When orthorhombic molybdenum digermanide is calculated with r2SCAN meta-GGA, the bulk elastic modulus is 172 GPa. When tetragonal GdTaGe (P4/nmm) is calculated with r2SCAN meta-GGA, the bulk elastic modulus is 108 GPa. When rhombohedral RbScS2 (R-3m) is calculated with r2SCAN meta-GGA, the bulk elastic modulus is 52 GPa. We ran r2SCAN meta-GGA on tetragonal Ta4NiBe (I422) and found that its bulk elastic modulus is 213 GPa.